compound	space group	theory	remark	alloy formation enthalpy from the P21/m parent compounds ScSeO₃F and LuSeO₃F [meV per atom]
monoclinic F2 Lu1 O6 Sc1 Se2	Pm, No. 6	DFT-PBEsol	doubtful: the cell and its end members may not have kept one structure	11.63